First-principles data

compound; system; theory; remark; TS imaginary frequency (lower bound) [cm-1]
Si(100)-(2×1), with one H on each dimer atom; "etch step (*Si)2(*SiH)SiF + HF(g) + H2O(g) → (*Si)2SiF2 + *SiH2 + H2O(g) (HF breaking the Si-Si dimer bond, with H2O as the proton's relay; biaxially strained by -2%), 1.14 nm² cell"; r²SCAN+rVV10; -; 392
noncrystalline SiO2 surface with 4.1 OH per 100 Å²; "etch step (*O)SiF3 + NH3(g) → *OH + SiF3(NH2)(g) (NH3 breaking the last Si-O back bond; once the site has reacted with 2 HF), at the Si that starts bonded to F at 1.56, F at 1.57, F at 1.57 and O at 1.60 Å, whose 1.60 Å bond breaks, 1.45 nm² cell"; r²SCAN+rVV10; "one patch of a glass that a learned potential made; one site of one small amorphous model; the surface is metastable, as it has a lower form; so low a frequency is only rough"; 199